First-principles data

transition-state theory on r2SCAN+rVV10 (no better than guessing on published processes) predicts that the initial uptake of isopropoxodimethylaluminium after the inhibitor bis(dimethylamino)dimethylsilane (100 Pa; a full layer wherever it stays) on pristine Cu(111) compared to a-Al2O3 with a surface OH density of 7.2 per nm² (precursor pressure at the surface 10 Pa) (remark: this method missed its lab check on sticking probabilities; first steps on ideal surfaces, not a film's selectivity; one patch of a glass that a learned potential made; the slab has a lower form; this approach missed its lab check on selectivity) has an orders of magnitude by which uptake on Cu(111) is faster than on Al2O3 at 150 °C of 0.0.